At the r2SCAN on r2SCAN+rVV10 geometries level, a surface N atom (bonded to 5 Mo; level with the surface's top heavy atom; one of 8 alike) of bare β-Mo2N(001) shows an atoms-in-molecules (AIM) charge on N in the ground state of -1.50 e and a final-state partial charge on N from Bader analysis, including the charge of the core hole of -1.32 e. According to a mean-field microkinetic model on RPBE//rev-vdW-DF2 (worse than guessing on published processes), thermal ALD of NiSi on Ni/Si-terminated NiSi(111) from Ni(tmeda)Cl2, then Si2Cl6, then H2 (doses: 10 Pa for 2 s then 100 Pa for 10 s then 100 Pa for 10 s, with 5 s purges, tmeda: tetramethylethylenediamine) (remark: this model missed its lab check; growth from the precursor alone may be false; the model has no sink for the precursor's carbon, so any that stays limits growth; some by-products' volatility is assumed; the precursor may be bound too weakly, as this method favours another spin; no growth of NiSi; that may be false, as this functional puts deposition too far uphill) has a net number of Ni atoms deposited per unit area per cycle at 100 °C of 0.00 atoms/nm² and a net number of Si atoms deposited per unit area per cycle at 100 °C of 0.00 atoms/nm². At the rev-vdW-DF2 level, H atom transfer from adsorbed CH3CH to the Si-terminated Mo3Si(110) surface, leaving CH2CH* (remark: this method missed its lab check) shows an E_TS − E_IS, with the adsorbed reactant as initial state of 0.53 eV. According to rev-vdW-DF2//r2SCAN+rVV10, the reaction N-H* + Si2Cl6 → N-SiCl3* + SiHCl3 (first ligand exchange; SiCl3 = trichlorosilyl) on β-Si3N4(0001) with 6.0 NH2 and 6.0 NH per nm² (1.50 nm² cell) (remark: not checked against measurements) has an energy change on going from the separated reactants to the separated products of -1.08 eV, a product-complex energy relative to the separated reactants (products adsorbed, not yet desorbed) of -1.49 eV and a product desorption energy of 0.40 eV. At the r2SCAN on r2SCAN+rVV10 geometries level, a Mo atom (in ClMoO2; bonded to 2 O and Cl, and to Si of the surface) of the adsorbed product of the step MoO2Cl2 → MoO2Cl* + Cl* on pristine p(2×2)-reconstructed Si(100) with buckled dimers (coverage 0.85 × 10¹⁴ cm⁻²) (remark: the product may have lower forms) shows an atoms-in-molecules (AIM) charge on Mo in the ground state of 1.79 e and a ground-state local spin moment of Mo of -0.75 Bohr magnetons. At the DFT (PBEsol) level, the step along [1-10] on the (110) surface of RuAl in Pm-3m (unreconstructed, one layer high, from the vicinal (4 4 -1) surface with terraces 11.9 Å wide, lowest-energy edge termination in PBEsol at midway chemical potentials, whose least coordinated atom is Al with 7 neighbours, with 0.5 more Al atoms per period than the crystal and its terraces would have) (remark: such dipoles came out smaller than the few measured ones) shows a dipole moment per step-edge period μ_step (positive for a work function decrease) of 0.099 D. According to r2SCAN meta-GGA, rhombohedral lithium tantalate (LiTaO3) in R3c (LiNbO3-type crystal, 1D strain normal to (11-20), transverse cell dimensions held constant) has a dilatation at 12% applied strain in tension of 12.0 %, a dilatation at 15% applied strain in tension of 15.0 % and a dilatation at 18% applied strain in tension of 18.0 %. At the LAK on r2SCAN geometries level, a Ga atom (with a share of the trapped electrons; neighbours O at 1.87, 1.87 and 1.98 Å; nearest metal Ga at 2.60 Å; 1.51 Å from the defect) at an O vacancy (charge 0; the missing O was bonded to 2 Ga and 1 Zn; nearest metals Ga at 1.5 Å, Ga at 1.7 Å, Zn at 2.2 Å, Ga at 3.2 Å and Ga at 3.3 Å) in amorphous oxide of Ga and Zn in the atomic ratio 2:1 (remark: such values missed their lab check; a learned potential made the glass) shows a ⁷¹Ga NMR quadrupolar coupling parameter C_Q of 18.6 MHz and an asymmetry parameter of the nuclear quadrupole interaction of 0.81.